DFT results

HfSe$_6$Ta$_2$ in C2/m by r2SCAN+D3(BJ) => mean interlayer spacing ⟨d⟩ 6.238 Å
AuCa$_2$Pd, slab cut parallel to the (110) plane, thickness ≈ 10 Å, Mg substituted for the outermost Ca by optB88-vdW => calculated band gap 0.0 eV
MnRuNiAl in F-43m, (110) surface, 4.1 Å film by HSE06 => N(E) within ~0.2 eV of E$_F$ 0.290 states/eV per atom, spin polarization P close to the Fermi level 7.25 %, maximum local spin moment 4.144 μB
hexagonal perovskite barium nickelate, Rh incorporated on the Ni sublattice, 1/6 substitution by r2SCAN => unit-cell parameter a 5.665 Å, c-axis length 4.836 Å, avg. dopant–NN distance (6 neighbors) 1.990 Å, ΔV$_{atom}$/V$_{atom}$ 1.746 %
Ga$_5$Ti$_3$ in Pmmm, neutral Ga vacancy (site 1 of 4), 32-atom supercell, Ga-rich conditions by PBEsol => E$_f$ 1.2 eV
FeLaRuSi$_2$ in I$\bar{4}$m2, Zr incorporated on the La sublattice, 1/5 substitution by PBEsol => substitution energy 0.6 eV
Mn2ClI5 in Amm2 by r2SCAN+rVV10 => net magnetic moment μ 1.0 μ_B/atom
ordered Ga$_{0.2}$Al$_{0.8}$N (001) in Immm, film 14.4 angstroms in thickness by HISS => calculated smallest direct gap 2.933 eV
BCNa in P$\bar{6}$m2 by PET-OMAD-S (machine-learned potential) => B$_0$ 193 GPa
S$_4$Se$_4$Sn$_3$Zr in Cm, Al incorporated on the Sn sublattice (next to 2 S and 4 Se), 1/6 substitution by N12 => substitution energy -0.4 eV
BaZnOS in P3m1, (11-20) surface, 4.0 Å film by HSE06 => EA 1.4 eV
beta-nickel(II) oxalate by B1WC (remark: not the ground state) => calculated largest eigenvalue gap in the neighborhood of the Fermi level 3.486 eV, calculated energy of the lowest unoccupied state relative to the highest occupied state 3.486 eV, maximum local spin moment 1.715 μB
L12 Fe3Ga in Pm-3m by PBEsol+DMFT => long-time d-shell moment in the paramagnet (maximum over sites) 1.649 μB, max. instantaneous d moment 2.256 μB
KLiO$_4$Se in Imm2 by HSE06 => average electron effective mass 0.60 m₀
Sr3Sn4Sb in I4/mcm, K substituting for Sr (11-fold site), 1 in 12 by HSE06 => N(E) within ~0.4 eV of E$_F$ 0.450 states/eV per atom
CuTe$_2$Zn (11$\bar{2}$0) in P3m1, film 6.2 angstroms in thickness by HSEsol => calculated band gap 0.0 eV